Computed values

Within PET-OMat-S (machine-learned potential), NiAgCu12Ge2 (Imm2, no. 44) ((001)-plane biaxial strain: -3.6%) is found to have a volume of 12.2 Å³/atom.
SrMgZrVO6 (F-43m, no. 216) was studied in r2SCAN meta-GGA, where its volume equals 12.3 Å³/atom.